Simulation summary

Calculations on tetragonal Hf0.5Zr0.5O2:Ca,Ta (P42/nmc, 6.25% Ca and 12.5% Ta relative to all cations) (zero pressure, one Hf13Zr13Ta4Ca2O64 SQS) with r2SCAN+rVV10 (remark: the tetragonal cell is distorted, and is tetragonal only on average) yield an effective coordination number of Ta of 5.5, a mean bond length of Ta of 1.978 Å, an effective coordination number of Hf of 6.3, a mean bond length of Hf of 2.119 Å, an effective coordination number of Zr of 6.3 and a mean bond length of Zr of 2.135 Å.